Simulation summary

An ordered monolayer of the amine C10H6F17N (R-NH2 → RNH2*, R = 1H,1H,2H,2H-perfluorodecyl) on unmodified rhodium (111) (3.22 molecules per square nanometre, with 2 in the computational cell) was studied in optB88-vdW on rev-vdW-DF2 geometries (remark: not checked against measurements; noisy by about 0.05 eV), where its Φ<sub>bare</sub> equals 5.46 eV.
Within BEEF-vdW on rev-vdW-DF2 geometries, an ordered monolayer of the carboxylic acid C5H10O2 (R-COOH → RCOO* + ½ H2, R = butyl) on unmodified aluminum (111) (3.63 molecules per square nanometre, with 1 in the computational cell) (remark: not checked against measurements) is found to have a Φ<sub>bare</sub> of 4.29 eV.
Within rev-vdW-DF2, an ordered monolayer of the amine C18H39N (R-NH2 → RNH2*, R = octadecyl) on unmodified iridium (111) (3.93 molecules per square nanometre, with 1 in the computational cell) (remark: not checked against measurements) is found to have a Φ<sub>bare</sub> of 5.78 eV.
An ordered monolayer of the thiol C6H6S (R-SH → RS* + ½ H2, R = phenyl) on clean Ta-terminated θ-TaN(0001) (3.84 molecules per square nanometre, with 2 in the computational cell) was studied in optB88-vdW on rev-vdW-DF2 geometries (remark: not checked against measurements; noisy by about 0.05 eV), where its Φ<sub>bare</sub> equals 5.26 eV.
Within r²SCAN+rVV10 on rev-vdW-DF2 geometries, an ordered monolayer of the amine C12H27N (R-NH2 → RNH2*, R = dodecyl) on bare RuO2(110) (2.55 molecules per nm², 1 per cell) (remark: not checked against measurements; r2SCAN+rVV10's magnetism here may be an artefact) is found to have a Φ<sub>bare</sub> of 5.60 eV.
An ordered monolayer of the carboxylic acid C7H6O2 (R-COOH → RCOO* + ½ H2, R = phenyl) on bare Re(0001) (4.36 molecules per nm², 2 per cell) was studied in optB88-vdW on rev-vdW-DF2 geometries (remark: not checked against measurements; noisy by about 0.05 eV), where its Φ<sub>bare</sub> equals 5.26 eV.
Within BEEF-vdW on rev-vdW-DF2 geometries, an ordered monolayer of the carboxylic acid C19H38O2 (R-COOH → RCOO* + ½ H2, R = octadecyl) on bare tetragonal W<sub>2</sub>N(001), of the β-Mo<sub>2</sub>N type (3.64 molecules per square nanometre, with 2 in the computational cell) (remark: not checked against measurements) is found to have a Φ<sub>bare</sub> of 4.18 eV.
An ordered monolayer of the thiol C12H10S (R-SH → RS* + ½ H2, R = biphenyl-4-yl) on bare (110)-oriented NiAl surface (4.33 molecules per square nanometre, with 2 in the computational cell) was studied in optB88-vdW on rev-vdW-DF2 geometries (remark: not checked against measurements; noisy by about 0.05 eV), where its Φ<sub>bare</sub> equals 4.87 eV.
Within optB88-vdW on rev-vdW-DF2 geometries, an ordered monolayer of the alkyne C8H6 (R-C≡CH → RCC* + ½ H2, R = phenyl) on unmodified platinum (111) (3.75 molecules per square nanometre, with 1 in the computational cell) (remark: not checked against measurements; noisy by about 0.05 eV) is found to have a Φ<sub>bare</sub> of 6.00 eV.
Within optB88-vdW on rev-vdW-DF2 geometries, an ordered monolayer of the carboxylic acid C8H8O2 (R-COOH → RCOO* + ½ H2, R = benzyl) on unmodified ruthenium (0001) (4.54 molecules per square nanometre, with 2 in the computational cell) (remark: not checked against measurements; noisy by about 0.05 eV) is found to have a Φ<sub>bare</sub> of 5.32 eV.
Within optB88-vdW on rev-vdW-DF2 geometries, an ordered monolayer of the phosphonic acid C11H26NO3P (R-PO(OH)2 → RPO3H* + ½ H2, R = 11-aminoundecyl) on bare (100)-oriented TiN surface (4.48 molecules per square nanometre, with 2 in the computational cell) (remark: not checked against measurements; noisy by about 0.05 eV) is found to have a Φ<sub>bare</sub> of 3.18 eV.